{"compound": "W(NtBu)2(NMe2)2 adsorbed on W(110), with half a layer of O in threefold hollows (2×1)", "system": "coverage 0.59 per nm², intact", "method": "vdW-DF2", "remark": "not checked against measurements", "adsorption energy, defined as E(adsorbate/surface) − E(surface) − E(free adsorbate) [eV]": -1.03}
{"compound": "MoF6 adsorbed on bare monoclinic HfO2(001)", "system": "coverage 0.95 per nm², intact", "method": "RPBE-D3//r2SCAN+rVV10", "remark": "not checked against measurements; partly dissociated, with a bond stretched by over 18%; the surface is metastable, as it has a lower form; at best metastable, as a reacted form is lower in r2SCAN+rVV10; a bond of the surface opens", "adsorption energy, defined as E(adsorbate/surface) − E(surface) − E(free adsorbate) [eV]": -1.82}
{"compound": "Ta(NtBu)(NEt2)3 adsorbed on bare Pt(111)", "system": "coverage 0.60 per nm², intact", "method": "vdW-DF2", "remark": "the same calculation in r2SCAN+rVV10 missed its lab check", "adsorption energy, defined as E(adsorbate/surface) − E(surface) − E(free adsorbate) [eV]": -1.51}
{"compound": "Al(CH3)F2 adsorbed on Rh(100)", "method": "rev-vdW-DF2", "remark": "this method missed its lab check; some starts fell apart, so it may be short-lived", "energy of adsorption (negative = exothermic) [eV]": -1.23, "E_form using solid Al and CH₄, HF and H₂ gases as references [eV]": -3.29}
{"compound": "Si-precovered Mo(321) (5.4 Si per nm²) with adsorbed MoO₂Cl₂", "system": "1.11 nm² cell", "method": "rev-vdW-DF2", "remark": "this method missed its lab check on clean surfaces; it may split as it lands", "energy of adsorption (negative = exothermic) [eV]": -3.89}
{"compound": "SiMe3(NMe2) adsorbed on amorphous Si3N4 with 4.3 F and 4.3 NH per nm²", "system": "coverage 0.86 per nm², intact", "method": "ωB97M-V//r2SCAN+rVV10", "remark": "not checked against measurements; one small patch, and a learned potential made the glass; the surface is metastable, as it has a lower form", "adsorption energy, defined as E(adsorbate/surface) − E(surface) − E(free adsorbate) [eV]": -0.82}
{"compound": "atomic N adsorbed on 4H-SiC(000-1), with one H on each top C atom", "system": "coverage 1.02 per nm²", "method": "r2SCAN+rVV10", "remark": "not checked against measurements; a bond of the surface opens", "adsorption energy, defined as E(adsorbate/surface) − E(surface) − E(free adsorbate) [eV]": -2.15, "ΔE_ads relative to ½ N₂(g) [eV]": 2.65}
{"compound": "Ru(chd)(CO)3 adsorbed on Ru(10-15) precovered with 5.9 NH per nm²", "system": "1.69 nm² cell, chd: 1,3-cyclohexadiene", "method": "RPBE//rev-vdW-DF2", "remark": "the same calculation in rev-vdW-DF2 missed its lab check on clean surfaces; the layer rearranges into a higher form than its reference, and a lower one may exist; an adsorbed state may be short-lived; the search may have missed a lower arrangement of the layer", "energy of adsorption (negative = exothermic) [eV]": -0.40}
{"compound": "Si₂H₆* on Si-terminated HfSi(210) (cell axes b < c < a)", "method": "RPBE//rev-vdW-DF2", "remark": "the same calculation in rev-vdW-DF2 missed its lab check; an adsorbate has partly split", "energy of adsorption (negative = exothermic) [eV]": -1.00, "formation energy referenced to gas-phase SiH₄ and H₂ [eV]": -0.88}
{"compound": "CoCp(CO)2 adsorbed on Ir(111), with a quarter layer of O in fcc hollows (2×2)", "system": "coverage 0.98 per nm², intact", "method": "vdW-DF2", "remark": "not checked against measurements; at best metastable, as a reacted form is lower in r2SCAN+rVV10; a bond of the surface opens", "adsorption energy, defined as E(adsorbate/surface) − E(surface) − E(free adsorbate) [eV]": -0.87}
{"compound": "AlCl adsorbed on Al/Cu-terminated η2-CuAl(001) (axes b < c < a)", "method": "r2SCAN+rVV10//rev-vdW-DF2", "remark": "the same calculation in rev-vdW-DF2 missed its lab check", "energy of adsorption (negative = exothermic) [eV]": -2.16, "ΔEf (vs. Al(s), HCl(g), H₂(g)) [eV]": -1.39}
{"compound": "dicobalt hexacarbonyl tert-butylacetylene adsorbed on bare GaN(10-10)", "system": "coverage 0.55 per nm², intact", "method": "RPBE-D3//r2SCAN+rVV10", "remark": "not checked against measurements; at best metastable, as a reacted form is lower in r2SCAN+rVV10", "adsorption energy, defined as E(adsorbate/surface) − E(surface) − E(free adsorbate) [eV]": -3.20}
{"compound": "SiH₄* on Si-terminated tetragonal WSi₂(112) with Br* preadsorbed at 6.4 nm⁻²", "system": "1.24 nm² cell", "method": "r2SCAN+rVV10//rev-vdW-DF2", "remark": "the same calculation in rev-vdW-DF2 missed its lab check on clean surfaces; the surface itself rearranges; the layer has a lower arrangement that the search missed", "energy of adsorption (negative = exothermic) [eV]": -0.24, "ΔΔE_ads vs. clean surface (positive = weaker binding) [eV]": -0.01}
{"compound": "SiH2Cl2 adsorbed on Si-terminated PtSi(011) (axes b < a < c) precovered with 6.3 Cl per nm²", "system": "1.58 nm² cell", "method": "RPBE//rev-vdW-DF2", "remark": "the same calculation in rev-vdW-DF2 missed its lab check on clean surfaces; the surface itself rearranges", "energy of adsorption (negative = exothermic) [eV]": 0.23, "ΔΔE_ads vs. clean surface (positive = weaker binding) [eV]": 0.00}
{"compound": "SiH₃CH₃ on Si-terminated CoSi₂(111) with 9.9 Cl atoms per nm² preadsorbed", "system": "1.12 nm² cell", "method": "r2SCAN+rVV10//rev-vdW-DF2", "remark": "the same calculation in rev-vdW-DF2 missed its lab check on clean surfaces; the surface itself rearranges; the layer has a lower arrangement that the search missed; may include a further rebuilding of the surface", "energy of adsorption (negative = exothermic) [eV]": -0.24, "ΔΔE_ads vs. clean surface (positive = weaker binding) [eV]": 0.04}
{"compound": "SiH3CH3 adsorbed on Si-terminated tetragonal MoSi2(112) precovered with 19.4 Mo per nm²", "system": "1.24 nm² cell", "method": "r2SCAN+rVV10//rev-vdW-DF2", "remark": "the same calculation in rev-vdW-DF2 missed its lab check on clean surfaces; an adsorbed state may be short-lived; it may split as it lands", "energy of adsorption (negative = exothermic) [eV]": -2.40}
{"compound": "trisilylamine adsorbed on bare hexagonal La2O3(0001)", "system": "coverage 0.83 per nm², intact", "method": "ωB97M-V//r2SCAN+rVV10", "remark": "not checked against measurements", "adsorption energy, defined as E(adsorbate/surface) − E(surface) − E(free adsorbate) [eV]": -1.36}
{"compound": "SiH3(NEt2) adsorbed on Si(111), with one H on each top Si atom", "system": "coverage 0.87 per nm², intact", "method": "HSE06-D3//r2SCAN+rVV10", "remark": "not checked against measurements", "adsorption energy, defined as E(adsorbate/surface) − E(surface) − E(free adsorbate) [eV]": -0.51}
{"compound": "Ru(CO)4 adsorbed on Ru/Si-terminated CsCl-type RuSi(110) precovered with 3.1 N(CH3)2 per nm²", "system": "0.97 nm² cell", "method": "r2SCAN+rVV10//rev-vdW-DF2", "remark": "the same calculation in rev-vdW-DF2 missed its lab check on clean surfaces; the surface itself rearranges", "energy of adsorption (negative = exothermic) [eV]": -3.81}
{"compound": "SiCl3N(CH3)2 adsorbed on Si/Ti-terminated Ti5Si3(0001)", "method": "r2SCAN+rVV10//rev-vdW-DF2", "remark": "the same calculation in rev-vdW-DF2 missed its lab check; run without spin, with rev-vdW-DF2's change with spin added; the program warned about an electronic state; some starts fell apart, so it may be short-lived", "energy of adsorption (negative = exothermic) [eV]": -1.14, "E_form relative to CH₄, NH₃, SiH₄, HCl and H₂ gases [eV]": -2.15}
{"compound": "Mo(CO)₆ on the unpassivated (101̄0) face of wurtzite ZnO", "system": "coverage 0.75 per nm², intact", "method": "r2SCAN+rVV10", "remark": "not checked against measurements", "adsorption energy, defined as E(adsorbate/surface) − E(surface) − E(free adsorbate) [eV]": -1.53}
{"compound": "TaF₅ on the N(CH₃)₂-modified TaSi₂(101̄2) slab (silicon termination, initial N(CH₃)₂ surface density 3.9 per nm²)", "system": "1.53 nm² cell", "method": "optB88-vdW//rev-vdW-DF2", "remark": "the same calculation in rev-vdW-DF2 missed its lab check on clean surfaces", "energy of adsorption (negative = exothermic) [eV]": -0.46}
{"compound": "HiPr-amd adsorbed on Al-terminated NiAl(100)", "system": "HiPr-amd: N,N'-diisopropylacetamidine", "method": "RPBE//rev-vdW-DF2", "remark": "the same calculation in rev-vdW-DF2 missed its lab check", "energy of adsorption (negative = exothermic) [eV]": -0.77, "formation energy E_f with respect to gaseous CH₄, NH₃ and H₂ [eV]": 7.48}
{"compound": "atomic F adsorbed on Si-terminated C54-TiSi2(111) precovered with 13.2 F per nm²", "system": "1.36 nm² cell", "method": "optB88-vdW//rev-vdW-DF2", "remark": "the same calculation in rev-vdW-DF2 missed its lab check on clean surfaces; the surface itself rearranges; the layer rearranges into a lower form than its reference; the layer has a lower arrangement that the search missed; the search may have missed a lower arrangement of the layer; may include a further rebuilding of the surface; the layer is metastable", "energy of adsorption (negative = exothermic) [eV]": -5.90}